Computed values

Q: What does DFT (r2SCAN) give for monoclinic Y3Rh7Si4 (space group C2/m, #12)?
A: The mean Bader basin volume (Y) is 13.6 Å³, the mean Bader basin volume (Rh) is 18.9 Å³ and the mean Bader basin volume (Si) is 13.2 Å³.

Q: What does DFT (r2SCAN) give for monoclinic LaMg3In2 (space group C2/m, #12)?
A: The mean Bader basin volume (La) is 26.6 Å³, the mean Bader basin volume (Mg) is 10.6 Å³ and the mean Bader basin volume (In) is 47.8 Å³.

Q: What does r²SCAN+rVV10 give for tetragonal Rb2CaYbSb2 (space group P-4m2, #115)?
A: The mean Bader basin volume (Rb) is 34.2 Å³, the mean Bader basin volume (Ca) is 16.5 Å³, the mean Bader basin volume (Yb) is 21.9 Å³ and the mean Bader basin volume (Sb) is 65.6 Å³.

Q: What does DFT (r2SCAN) give for Eu2BN2Br (space group R-3m)?
A: The mean Bader basin volume (Eu) is 20.6 Å³, the mean Bader basin volume (B) is 4.1 Å³, the mean Bader basin volume (N) is 22.1 Å³ and the mean Bader basin volume (Br) is 35.0 Å³.

Q: What does DFT (r2SCAN) give for orthorhombic Ni3Cu3Zn2 (space group Pmmm, #47)?
A: The mean Bader basin volume (Ni) is 11.6 Å³, the mean Bader basin volume (Cu) is 11.4 Å³ and the mean Bader basin volume (Zn) is 10.9 Å³.

Task: estimate the DFT (r2SCAN) result for orthorhombic CaTi2O5 (space group Pbam, #55).
Answer: mean Bader basin volume (Ca) 11.8 Å³, mean Bader basin volume (Ti) 7.2 Å³ and mean Bader basin volume (O) 13.7 Å³

Q: What does r²SCAN+rVV10 give for rhombohedral Cr2GeVTe6 (space group R3, #146)?
A: The mean Bader basin volume (Cr) is 12.5 Å³, the mean Bader basin volume (Ge) is 18.1 Å³, the mean Bader basin volume (V) is 12.1 Å³ and the mean Bader basin volume (Te) is 34.1 Å³.

Q: What does DFT (r2SCAN) give for tetragonal La8Ge5S (space group I-4, #82)?
A: The mean Bader basin volume (La) is 24.9 Å³, the mean Bader basin volume (Ge) is 34.8 Å³ and the mean Bader basin volume (S) is 29.8 Å³.